Simulation summary

crystal; space group; case; theory; remark; result
BaPdBiSb; No. 63; -; PBEsol; -; heat of formation -0.76 eV per atom
K₄Ba₄Hg₄BiSb₃; No. 215; -; HSE06; -; "crystallographic density Dx 5.897 g/cm^3; average nearest-neighbor distance ⟨dNN⟩ 3.613 Å; lattice parameter a 8.370 Å; Bi–neighbour distance averaged over the 8 closest atoms 3.644 Å; Sb–neighbour distance averaged over the 8 closest atoms 3.618 Å"
TiTaW₂; No. 99; neutral W-on-Ti antisite defect, 32-atom host supercell, chemical potentials taken from the elemental phases; HSE06; doubtful: it includes the strain energy of another functional's geometry; E_f -0.67 eV
InGa4As2Sb3; R3m; -; LDA; doubtful: it includes the strain energy of another functional's geometry; heat of formation -0.18 eV per atom
Nb₂W₂Mo; No. 42; (010) surface plane, slab thickness = 9.0 Å; LDA; -; work function Φ 4.44 eV
ScRh2CoB; P4/mmm; -; PBEsol+DMFT; -; "maximum long-time d-shell magnetic moment in the paramagnetic phase 0.657 μ_B; max. d-shell μ_inst 1.490 μ_B"
Ag₂SbTe₂Se; No. 36; (110) surface plane, slab thickness = 12.4 Å; HSE06; -; density of states within about 0.2 eV of the Fermi energy 0.349 states/eV per atom
CsRbPb2Bi2; Imm2; -; PBEsol; -; Debye temperature from elastic constants 106.0 K